Calculated properties

With r2SCAN, we obtain for Ca2HfTaP4 (space group P2/m) a reflectivity for light of wavelength 450 nm of 31 %, a reflectivity for light of wavelength 550 nm of 37 %, a reflectivity for light of wavelength 633 nm of 43 % and a reflectivity for light of wavelength 650 nm of 43 %.
With r2SCAN, we obtain for LaPdSn3 (space group I4mm, tetragonal) a reflectivity for light of wavelength 450 nm of 59 %, a reflectivity for light of wavelength 550 nm of 59 %, a reflectivity for light of wavelength 633 nm of 60 % and a reflectivity for light of wavelength 650 nm of 60 %.
Calculations on W2Ni5Ir2 (space group P-1, triclinic) with r2SCAN yield a reflectivity for light of wavelength 450 nm of 62 %, a reflectivity for light of wavelength 550 nm of 60 %, a reflectivity for light of wavelength 633 nm of 61 % and a reflectivity for light of wavelength 650 nm of 61 %.
With r2SCAN+rVV10, we obtain for silver gallium ditelluride (space group R3m, rhombohedral) a reflectivity for light of wavelength 450 nm of 30 %, a reflectivity for light of wavelength 550 nm of 26 %, a reflectivity for light of wavelength 633 nm of 25 % and a reflectivity for light of wavelength 650 nm of 25 %.
Calculations on YRhZn (space group Cmcm, orthorhombic) with r2SCAN yield a reflectivity for light of wavelength 450 nm of 47 %, a reflectivity for light of wavelength 550 nm of 48 %, a reflectivity for light of wavelength 633 nm of 51 % and a reflectivity for light of wavelength 650 nm of 52 %.
Calculations on PdPtAg2 (space group P63/mmc) with r2SCAN yield a reflectivity for light of wavelength 450 nm of 52 %, a reflectivity for light of wavelength 550 nm of 58 %, a reflectivity for light of wavelength 633 nm of 63 % and a reflectivity for light of wavelength 650 nm of 64 %.
With r2SCAN, we obtain for Ni4Al11 (space group P-1, triclinic) a reflectivity for light of wavelength 450 nm of 61 %, a reflectivity for light of wavelength 550 nm of 65 %, a reflectivity for light of wavelength 633 nm of 66 % and a reflectivity for light of wavelength 650 nm of 67 %.
Calculations on ScIr2PdB (space group P4/mmm, tetragonal) with r2SCAN yield a reflectivity for light of wavelength 450 nm of 47 %, a reflectivity for light of wavelength 550 nm of 55 %, a reflectivity for light of wavelength 633 nm of 55 % and a reflectivity for light of wavelength 650 nm of 54 %.
With r2SCAN, we obtain for MgPd6As2 (space group C2/m, monoclinic) a reflectivity for light of wavelength 450 nm of 46 %, a reflectivity for light of wavelength 550 nm of 49 %, a reflectivity for light of wavelength 633 nm of 54 % and a reflectivity for light of wavelength 650 nm of 56 %.
Calculations on Ti6Sn2C (space group P-3m1, trigonal) with r2SCAN yield a reflectivity for light of wavelength 450 nm of 43 %, a reflectivity for light of wavelength 550 nm of 46 %, a reflectivity for light of wavelength 633 nm of 45 % and a reflectivity for light of wavelength 650 nm of 46 %.
With r2SCAN, we obtain for SrCaIr2N2 (space group P-4m2, tetragonal) a reflectivity for light of wavelength 450 nm of 48 %, a reflectivity for light of wavelength 550 nm of 34 %, a reflectivity for light of wavelength 633 nm of 60 % and a reflectivity for light of wavelength 650 nm of 61 %.
With r2SCAN, we obtain for TiVC (space group P3m1) a reflectivity for light of wavelength 450 nm of 46 %, a reflectivity for light of wavelength 550 nm of 51 %, a reflectivity for light of wavelength 633 nm of 52 % and a reflectivity for light of wavelength 650 nm of 51 %.